Compound; Space group; System; Method; Result
ordered CdSe0.25S0.75; Pmn2_1; -; r²SCAN; bulk elastic modulus 58 GPa
Ga2Pt2Mg3Ca; P3m1; -; r²SCAN; bulk elastic modulus 67 GPa
V3Mn5Si16; C2/m; -; r²SCAN; "density 5.17 g/cm^3; signed distance to the hull of all other phases (positive above) 38 meV atom⁻¹; energy of cohesion 4.65 eV per atom; density of states at the Fermi energy 0.18 per eV per atom"
PtFeB; Cmcm; non-spin-polarized; r²SCAN; mean atomic volume 10.3 A^3/atom
monoclinic ferric arsenate; P2_1/c; -; HSE; calculated E_g 4.13 eV
W2Ta2KN5; P-6m2; -; r²SCAN; bulk elastic modulus 261 GPa
MgZnTe2; P3m1; -; optB86b-vdW; E_f -0.55 eV per atom
Zn24Cd7MgTe31S; R3m; -; HSEsol; net magnetization 0.00 μ_B/atom
Cu2SrSiSe4; I222; -; r2SCANh; "calculated smallest direct gap 1.32 eV; density 4.92 g/cm^3; signed distance to the hull of all other phases (positive above) 40 meV atom⁻¹"
SrCs2I4; Pbam; -; r²SCAN; "modulus of rigidity 5 GPa; Young's modulus 12 GPa"
Pt2Ge3; Pnma; -; r²SCAN; mean atomic volume 17.6 A^3/atom
Bi2Sc4O; I4/mmm; -; r2SCAN+rVV10; net magnetization 0.00 μ_B/atom